formula, case, theory, remark, conduction band minimum below the vacuum level [eV]
In4Te2SeS, "freestanding sheet, uniaxial strain of +0.75% parallel to the shortest primitive vector", r²SCAN+rVV10, doubtful, 4.27
InGaSSe, freestanding sheet, MS2, doubtful, 4.25